Calculated properties

Within r2SCAN on r2SCAN+rVV10 geometries, the reaction Ge-Se + H2O → Ge-OH + H-Se of one molecule with one Ge-Se bond in amorphous GeSe₂ network (local geometry of one site selected for a low transition state: Ge–Se 2.41 Å, Ge–Se–Ge 108°, 4 Se nearest neighbours at the attacked Ge, 2 Ge at the leaving Se) (remark: the same calculation in r2SCAN+rVV10 missed its lab check on reaction energies; a learned potential made the glass) is found to have a reaction energy (from the free gas and the empty glass, negative if favourable) of 0.05 eV. the reaction N2H4* → 2 NH2* on Mo(110) precovered with 1.1 PhMe per nm² (lateral cell area: 1.75 nm²) was studied in optB88-vdW//rev-vdW-DF2 (remark: not checked against measurements), where its reaction energy (each species adsorbed separately) equals -2.75 eV. Within rev-vdW-DF2, the reaction HfCp2* → Hf(Cp)* + (Cp)* on Si-terminated HfSi(210) (axes b < c < a) (remark: this method puts whole depositions too far uphill) is found to have a reaction energy (each species adsorbed separately) of -0.28 eV. Within r2SCAN+rVV10, the reaction O-SiMe(OMe)2* + O3 → O-Si(OMe)2(OOOMe)* (oxidant's insertion; following O-H* + SiMe(OMe)3 → O-SiMe(OMe)2* + MeOH; the grafted Si is bonded to one O of the surface) on silanol-terminated SiO₂(101) in the α-cristobalite structure, α_OH = 4.9 OH/nm² (single silanols only) (lateral cell area of 1.63 nm²) (remark: not checked against measurements; other bonds change too) is found to have a reaction energy (from the separated reactants to the product) of -2.85 eV. the reaction Me-amd* → CH3NC(CH3)NCH2* + H* on Ru(10-15) precovered with 3.0 O per nm² (1.35 nm² cell, Me-amd: N,N'-dimethylacetamidinate) was studied in rev-vdW-DF2 (remark: not checked against measurements), where its reaction energy (each species adsorbed separately) equals -0.11 eV. Within r2SCAN+rVV10//rev-vdW-DF2, the loss of one Br atom from adsorbed SiHBr₂ to the W(110) surface, leaving SiHBr* and Br* (remark: not checked against measurements) is found to have a reaction energy (each species adsorbed separately) of -1.30 eV. Within r2SCAN+rVV10, the reaction Hf-N + H2 → Hf-H + H-N of one molecule with one Hf-N bond in amorphous Hf2Si2O5N2 (lowest found in a search over such bonds) (remark: this method missed its lab check on reaction energies; a learned potential made the glass; the search is unsure in glasses with a metal; the attacked bond doesn't fully break) is found to have a reaction energy (from the free gas and the empty glass, negative if favourable) of -0.50 eV. the loss of one H atom from adsorbed CH₃CHCH to the Rh(100) surface, leaving CH₃CCH* and H* was studied in optB88-vdW//rev-vdW-DF2 (remark: not checked against measurements), where its reaction energy (each species adsorbed separately) equals -0.71 eV. The reaction H(g) + Cl* → HCl(g) (abstraction by a radical) at a surface C atom on otherwise H-passivated C(110) diamond surface (neighbouring C site occupied by H, cell area 1.07 nm²) was studied in rev-vdW-DF2//r2SCAN+rVV10 (remark: not checked against measurements), where its reaction energy (from the separated reactants to the separated products) equals -1.43 eV, its reaction energy (from the separated reactants to the adsorbed products, before desorption) equals -1.63 eV and its desorption energy of the gaseous product equals 0.20 eV. Al(Me-amd)(C₂H₅)₂* → Al(C₂H₅)₂* + Me-amd* on Al/Ru-terminated RuAl(110) (Me-amd: N,N'-dimethylacetamidinate) was studied in rev-vdW-DF2 (remark: this method puts whole depositions too far uphill), where its reaction energy (each species adsorbed separately) equals -0.04 eV. the reaction Ta(NH3)Cp(CO)3* → TaCp(CO)3* + NH3* on N-terminated ε-TaN(10-11) was studied in optB88-vdW//rev-vdW-DF2 (remark: this method puts whole depositions too far uphill), where its reaction energy (each species adsorbed separately) equals -1.66 eV. the elementary step CH₃CHCHC* + * → CH₃CCHC* + H* on Ni₂Al₃(101̄1) with Al termination was studied in r2SCAN+rVV10//rev-vdW-DF2 (remark: not checked against measurements), where its reaction energy (each species adsorbed separately) equals -0.06 eV. the reaction Cu(cod)* → Cu(cyclo[CH2CH2CHCHCH2CHCHCH])* + H* on Al/Cu-terminated η2-CuAl(001) (axes b < c < a) (cod: 1,5-cyclooctadiene) was studied in RPBE//rev-vdW-DF2 (remark: this method puts whole depositions too far uphill), where its reaction energy (each species adsorbed separately) equals 0.29 eV. Within HSE06-D3(BJ)//r2SCAN+rVV10, the etch step SF4(g) → 2 F (each on 1 Hf) + SF2 (on 1 O), with the surface's O-Hf formed, and Hf-O and Hf-O parted (SF4 breaking its S-F bond) on amorphous HfO₂ with an unpassivated surface (A = 1.19 nm² per surface cell) (remark: not checked against measurements; one patch of a glass that a learned potential made) is found to have a reaction energy (from the separated reactants to the product) of -3.54 eV. The reaction O-H* + O-Ti(C5H5)(NMe2)2* → (O)2Ti(C5H5)(NMe2)* + HNMe2 (later ligand exchange; following O-H* + TiCp(NMe2)3 → O-Ti(C5H5)(NMe2)2* + HNMe2; the grafted Ti is bonded to one O of the surface) on hydroxylated anatase TiO₂(001) with 4.7×10¹⁴ cm⁻² terminal OH groups (lateral cell area of 1.28 nm²) was studied in rev-vdW-DF2//r2SCAN+rVV10 (remark: not checked against measurements), where its reaction energy (to the separated products) equals 0.09 eV, its reaction energy (to the separated products, at the best site found) equals -0.01 eV, its reaction energy (to the adsorbed products, before desorption) equals 0.14 eV and its desorption energy of the gaseous product equals -0.05 eV. Within r2SCAN+rVV10//rev-vdW-DF2, the reaction CH3CH(CH3)NCHCHNC(CH2)CH3* → CH3C(CH2)NCHCHNC(CH3)CH3* + H* on Al-terminated NiAl(100) (remark: not checked against measurements) is found to have a reaction energy (each species adsorbed separately) of -0.24 eV. the reaction Cu(acac)2* → Cu(acac)* + acac* on Al/Cu-terminated θ-CuAl2(101) (acac: acetylacetonate) was studied in r2SCAN+rVV10//rev-vdW-DF2 (remark: this method puts whole depositions too far uphill), where its reaction energy (each species adsorbed separately) equals -0.52 eV. Within PBE0-D3(BJ) on r2SCAN+rVV10 geometries, the reaction Ge-O + HCl → Ge-Cl + H-O of one molecule with one Ge-O bond in amorphous GeO₂ network (attack at the Ge of one GeO4 unit, 1.74 Å bond taken as typical, leaving O shared by 2 Ge with a bridging angle of 127°) (remark: the same calculation in r2SCAN+rVV10 missed its lab check on reaction energies; a learned potential made the glass; the attacked bond doesn't fully break) is found to have a reaction energy (from the free gas and the empty glass, negative if favourable) of 0.39 eV. the reaction MoCp2* → Mo(cyclo[CCHCHCHCH])(Cp)* + H* on Si-terminated Mo5Si3(110) was studied in RPBE//rev-vdW-DF2 (remark: this method puts whole depositions too far uphill), where its reaction energy (each species adsorbed separately) equals -0.78 eV. the reaction C2H2* → 2 CH* on Ru/Si-terminated CsCl-type RuSi(110) precovered with 14.4 Si per nm² (lateral cell area: 0.97 nm²) was studied in RPBE//rev-vdW-DF2 (remark: not checked against measurements; the surface itself rearranges; an adsorbed state may be short-lived), where its reaction energy (each species adsorbed separately) equals -1.03 eV. The etch step (*AsCl)(*Cl)GaCl2 → the surface without it + GaCl3(g) (GaCl3 leaving; once the site has reacted with 3 Cl2) on pristine GaAs(110) (1.35 nm² slab model) was studied in HSE06-D3(BJ)//r2SCAN+rVV10 (remark: not checked against measurements), where its reaction energy (to the separated products) equals 1.28 eV. Within RPBE//rev-vdW-DF2, RhF₃* → RhF₂* + F* on Cl-precovered Al/Rh-terminated RhAl(110) (3.0 Cl/nm²) (lateral cell area: 1.01 nm²) (remark: this method puts whole depositions too far uphill) is found to have a reaction energy (each species adsorbed separately) of -0.42 eV. Within rev-vdW-DF2//r2SCAN+rVV10, the reaction O-H* + AlCl3 → O-AlCl2* + HCl (first ligand exchange) on monoclinic ZrO₂(1̄11) hydroxylated to 4.5 bridging OH/nm² (lateral cell size 1.33 nm²) (remark: not checked against measurements) is found to have a reaction energy (from the separated reactants to the separated products) of -1.91 eV. Within HSE06-D3(BJ)//r2SCAN+rVV10, the ligand transfer F* + AlCl(CH3)2 → Cl* + AlF(CH3)2, which hands Cl to a top Al atom (originally bonded to 5 F) on five-coordinate site of α-AlF₃(011̄2) (A = 1.92 nm² per surface cell) (remark: not checked against measurements; the ligand ends on another atom) is found to have a reaction energy (from the most strongly bound state found to the separated products) of 2.78 eV. Within rev-vdW-DF2, the surface reaction SiCl₂F_ads → SiCl₂_ads + F_ads on C54-type TiSi₂(131) terminated by both Si and Ti atoms (axis convention a < b < c) (remark: not checked against measurements) is found to have a reaction energy (each species adsorbed separately) of -0.79 eV. The reaction Nb-O + HCl → Nb-Cl + H-O of one molecule with one Nb-O bond in amorphous Nb₂O₅ network (local geometry of one site selected for a low transition state: Nb–O 1.79 Å, Nb–O–Nb 144°, 6 O nearest neighbours at the attacked Nb, 2 Nb at the leaving O) was studied in r2SCAN on r2SCAN+rVV10 geometries (remark: the same calculation in r2SCAN+rVV10 missed its lab check on reaction energies; a learned potential made the glass; other bonds change too; the search is unsure in glasses with a metal; the molecule falls apart with no barrier; the attacked bond doesn't fully break), where its reaction energy (from the free gas and the empty glass, negative if favourable) equals -0.40 eV. the reaction Si3H8* → SiH3SiHSiH3* + H* on Si-terminated Mo3Si(110) precovered with 8.9 Cl per nm² (1.35 nm² cell) was studied in RPBE//rev-vdW-DF2 (remark: not checked against measurements; the layer rearranges into a higher form than its reference, and a lower one may exist), where its reaction energy (each species adsorbed separately) equals 1.90 eV. the reaction Si₃H₈* + F* → SiH₃SiH₂SiH₂* + HF* on Mo/Si-terminated tetragonal MoSi₂(110) was studied in rev-vdW-DF2 (remark: not checked against measurements; an adsorbate has partly split; a bond is so stretched that an adsorbate may be little more than its pieces), where its reaction energy (each species adsorbed separately) equals 0.78 eV. Within optB88-vdW//rev-vdW-DF2, cyclo[C(CH₂CH₃)(O)CHCCHCH]_ads → cyclo[C(CH₂CH₃)(O)CHCCCH]_ads + H_ads at the iridium (100) surface (remark: not checked against measurements) is found to have a reaction energy (each species adsorbed separately) of -0.04 eV. Within rev-vdW-DF2, Ni(CH₂CHCH₂)(CH₂CHCH)* → Ni(CH₂CHCH₂)* + CH₂CHCH* on the Ni/Si-terminated NiSi(010) surface (b < a < c) (remark: this method puts whole depositions too far uphill) is found to have a reaction energy (each species adsorbed separately) of -0.98 eV. Within r2SCAN+rVV10//rev-vdW-DF2, the dissociation of adsorbed Mo(NH₂)(PF₃)₂ into adsorbed Mo(NH)(PF₃)₂ and H on Mo/N-terminated β-Mo₂N(001) (remark: this method puts whole depositions too far uphill) is found to have a reaction energy (each species adsorbed separately) of 0.09 eV. Within rev-vdW-DF2//r2SCAN+rVV10, the etch step F2(g) → 2 F (together on its neighbour Si), with the surface's Ge-Si and Si-H parted, and Ge-H formed (the first reaction of F2 near the Ge-Si dimer bond of (*Si)2(*SiH)GeH) on (100)-(2×1) Si₀.₅Ge₀.₅ with one H on each dimer atom (bonded neighbors of one Ge in the initial state: H (1.54 Å), Si (2.40 Å), Si (2.41 Å), Si (2.44 Å), lateral cell area 1.22 nm²) (remark: not checked against measurements; one random arrangement of the alloy; other bonds change too) is found to have a reaction energy (from the separated reactants to the product) of -7.15 eV.